First-principles data

| compound | space group | case | lab value | functional | remark | result |
|---|---|---|---|---|---|---|
| calcium copper zinc arsenide (Ca3Cu2Zn2As4) | P-3m1 | vanadium atom occupying a zinc lattice site | - | r2SCAN with HSE06 band edges | - | zero phonon line (hole capture at charge -1) 0.47 eV; relaxation energy (hole capture at charge -1) 0.21 eV; mean phonon energy (hole capture at charge -1) 24 meV; lower bound on the Huang Rhys factor (hole capture at charge -1) 8.6; classical barrier to nonradiative capture (hole capture at charge -1) 0.08 eV; emission peak if radiative (hole capture at charge -1) 0.26 eV |
| FeCo3 | Fm-3m | dilute Sn solute | - | DFT (r2SCAN) | it replaces Co | heat of solution at saturation 0.68 eV; change of volume 8.9 Å³ per solute atom |
| CsCl-type ZrPd(100) slab | - | outermost layer Zr, subsurface Pd and, on the other side, outermost layer Pd, subsurface Zr | - | DFT (r2SCAN) | - | mean surface energy 1.83 J/m²; mean tensile surface stress averaged over directions 1.1 N/m |
| orthorhombic CaVO3 | - | - | density 4.291 g/cm³ (perovskite type, X-ray cell volume) | r2SCAN+U | - | energy above hull 0.0 meV/atom; density 4.29 g/cm³ |